Calculated properties

the reaction CH2CCHC* → CHCCHC* + H* on Ru(10-15) | rev-vdW-DF2 (remark: this method missed its lab check) | activation barrier from the adsorbed reactant 0.84 eV
H-terminated Si(111) (one H per top Si atom) with 3.5 HF per nm² adsorbed, removal of one surface atom as SiF2(g), simulation cell with a 1.15 nm² cross-section parallel to the surface | rev-vdW-DF2//r2SCAN+rVV10 (remark: not checked against measurements; a rebuilt layer, which a real surface needn't reach; an upper bound) | removal energy (at the easiest site found, with any ligands taken from the surface) 2.00 eV
a-Al2O3 slab with 7.2 surface OH per nm², reaction O-H* + AlMe2(OiPr) → O-AlMe2* + iPrOH (AlMe2(OiPr) = isopropoxodimethylaluminium) at a full inhibitor layer of bis(dimethylamino)dimethylsilane (bound by SiMe2(NMe2)2 + H* → SiC4H12N* + C2H7N; 1.8 per nm²), less one molecule per cell,, cell footprint 1.11 nm² | r2SCAN+rVV10 (remark: one patch of a glass that a learned potential made; the slab has a lower form) | reacting H-O distance at the transition state (shortest of 4) 1.00 Å | reacting H-O distance at the transition state (longest of 4) 1.61 Å | reacting Al-O distance at the transition state (shorter of two) 1.78 Å | reacting Al-O distance at the transition state (longer of two) 1.91 Å
gas-phase dissociative electron attachment e⁻ + c-C6H12 → C6H11⁻ (SMILES [CH]1CCCCC1) + H, parent molecule: cyclohexane | CCSD(T)//ωB97X-D3(BJ) (remark: not checked against measurements) | thermochemical threshold energy at 0 K 4.14 eV
zinc blende BP in F-43m, Ni_B defect | DD-RSH-CAM (remark: less sure for a partly filled d or f shell; this method missed its lab check) | transition level above valence band (+1/0) 0.16 eV | transition level below conduction band (+1/0) 1.79 eV | transition level above valence band (0/-1) 0.97 eV | transition level below conduction band (0/-1) 0.98 eV
amorphous InGaZnO4 surface bearing 6.9 OH per square nanometre, etch step *In + *OH + HF(g) + HF(g) → *In-F + HF(g) + H2O(g) (HF turning OH into H2O, with a second HF as the proton's relay, with its F going to In), simulation cell with a 1.16 nm² cross-section parallel to the surface | HSE06-D3(BJ)//r2SCAN+rVV10 (remark: not checked against measurements; one patch of a glass that a learned potential made; the surface is metastable, as it has a lower form) | co-adsorption energy of both molecules before reaction (negative if bound) -1.54 eV | reaction energy (from the separated reactants to the separated products) -0.45 eV | reaction energy (from the separated reactants to the adsorbed products, before desorption) -1.75 eV | desorption energy of both gaseous products 1.30 eV
the gas-phase dissociative ionization e⁻ + In(SH)2 → In(SH) + SH⁺ + 2 e⁻ | B2GP-PLYP-D3(BJ)//ωB97X-D3(BJ) (remark: not checked against measurements) | thermochemical threshold energy at 0 K 11.62 eV
gaseous BaH2⁺, doublet, rearranged, cation of: barium dihydride | ωB97X-D3(BJ) | harmonic wavenumber (mode 1 of 3 in ascending order) 326 cm-1 | harmonic wavenumber (mode 2 of 3 in ascending order) 416 cm-1 | harmonic wavenumber (mode 3 of 3 in ascending order) 4376 cm-1
isolated neutral V–I diatomic system, lowest-lying state found, central collision (b = 0), energy in the centre-of-mass frame | scalar-relativistic LDA (remark: not checked against measurements) | distance of closest approach (at 1 eV) 1.871 Å | distance of closest approach (at 3 eV) 1.798 Å | distance of closest approach (at 10 eV) 1.636 Å | distance of closest approach (at 30 eV) 1.415 Å | distance of closest approach (at 100 eV) 1.129 Å | distance of closest approach (at 300 eV) 0.865 Å
Mo in Im-3m, boron diffusing interstitially, at the highest-energy saddle point for 3D diffusion, B coordinated by 4 Mo | r²SCAN | Bader charge of B -0.82 e | Bader volume of B 8.8 Å³
SnPtSr in Pnma, DFT-r2SCAN optimised structure, b0 < a0 < c0 | LAK + Boltzmann transport with a constant mean free path (remark: not checked against measurements) | transverse orbital magnetoresistance Δρ/ρ (averaged over three axes, with field times mean free path at 100 T nm) 2.1 % | transverse orbital magnetoresistance Δρ/ρ (averaged over three axes, with field times mean free path at 1000 T nm) 50 % | longitudinal orbital magnetoresistance Δρ/ρ (averaged over three axes, with field times mean free path at 100 T nm) 0.92 % | longitudinal orbital magnetoresistance Δρ/ρ (averaged over three axes, with field times mean free path at 1000 T nm) 18 %
monoclinic ZrO2 in P21/c, Cu on Zr's site, charge +2, spin 3/2, about C1 symmetry, nucleus: O with 2 Zr at 2.08 to 2.11 Å and 1 O at 2.28 Å, 2.73 Å from the atom with the most spin | HSE (remark: a lower, rearranged state exists; the ground state is unsure) | net p spin on the atom (in its PAW sphere) 0.605 electrons
F in place of one Rh atom in the top plane of the Rh(111) surface, F relaxes off the site | r2SCAN+rVV10 on rescaled rev-vdW-DF2 geometries (remark: the same calculation in rev-vdW-DF2 missed its lab check on pure metals; the slab may have a lower magnetic state) | substitution energy (F taken from gaseous HF minus ½ H2, Rh returned to solid Rh) 1.04 eV | segregation energy (from the like site 4.3 Å deep, negative if this site is favored) -2.74 eV
XeF2 adsorbed on Si0.5Ge0.5(100), with OH on each dimer's Si and H on its Ge, on alternate sides of the row, coverage 0.82 per nm², intact | ωB97M-V//r2SCAN+rVV10 (remark: not checked against measurements; one random arrangement of the alloy; at best metastable, as a reacted form is lower in r2SCAN+rVV10) | adsorption energy (negative if bound) -0.45 eV
antipolar orthorhombic (Pbca) HfO2 with uncompensated vacancies on 4.69% of the O sites, stress-free, Hf32O61 cell | r2SCAN+rVV10 | volume per cation site 32.66 Å³
amorphous In-Ga-Zn-O (In:Ga:Zn = 1:3:2), O atom (bonded to 1 In, 1 Ga and 1 Zn at 1.83 to 2.16 Å), no defects, quench #2 | r²SCAN (remark: such values missed their lab check; a learned potential made the glass) | quadrupole coupling C_Q of ¹⁷O 4.67 MHz | field-gradient asymmetry η 0.37